r2SCAN meta-GGA predicts that VIr2Zn (space group P4/mmm) has an energy of formation of -0.5 eV per atom.

DFT (PBEsol) predicts that monoclinic In3Al2SbTe6 (space group C2/m) has an energy of formation of -0.2 eV per atom.